Task: estimate the DFT-PBE result for yttrium scandium tantalum oxide (YScTa2O8) (space group P2, No. 3) (remark: doubtful).
Answer: directional harmonic mean hole mass ⟨1/m_h*⟩⁻¹ 2.649 m_e